DFT results

| formula | system | theory | remark | result |
|---|---|---|---|---|
| bare MgO(100) | band of the C-H stretch of CH3 bonded to N (the 2nd highest in wavenumber of 3 such; 2 modes per cell) at the reacting site after the step SiMe3(NMe2) → SiMe3* + NMe2*, cell area 1.4 nm² | HSE06-D3(BJ) | the product may have lower forms | avg. bond length (stretching bonds) 1.108 Å |
| CH$_{3}$CHCH$_{2}$NCH$_{3}$* → CH$_{3}$CHCHNCH$_{3}$* + H* on Al/Cu-terminated θ-CuAl$_{2}$(101) | - | r2SCAN+rVV10//rev-vdW-DF2 | not checked against measurements; the surface itself rearranges | Δ$_{r}$E for separately adsorbed species 0.08 eV |